DFT results

Crystal; Case; Theory; Remark; Result
(11-20)-cut slab of B4 (wurtzite, P63mc) GaN with 7 cationic layers and vacuum on both sides; bare surfaces; r2SCAN+rVV10; not checked against measurements; "⟨d_M–N⟩ for surface μ_3-N 1.87 angstrom; average Bader charge of surface N_3c -1.53 e"
isolated TiO2(001) slab of 6 cation layers cleaved from bulk anatase (I41/amd); 2×2 cell, with 1 × (3 O replaced by 2 N) on each face per 57 Å² cell; r2SCAN+rVV10; not checked against measurements; "mean bond length of N bound to 3 cations (inside the film) 1.89 Å; mean Bader charge of N bound to 3 cations (inside the film) -1.30 e; mean bond length of N bound to 4 cations (inside the film) 2.06 Å; mean Bader charge of N bound to 4 cations (inside the film) -1.42 e"
(0001)-cut slab of B4 (wurtzite, P63mc) AlN with 2 cationic layers and vacuum on both sides; (2×2) cell, F⁻(ads) on the + face, H⁺(ads) on the − face, 3 of each per 33 Å²; r2SCAN+rVV10; not checked against measurements; "mean d(M–N_3c) at the P⁻ surface 1.81 angstrom; avg. N Bader charge (bound to 3 cations, negative polar face) -2.36 e; avg. NH–cation bond length (CN 3, negative polar face) 1.91 angstrom; ⟨q_Bader⟩ for NH coordinated by 3 cations on the negative polar face -1.63 e"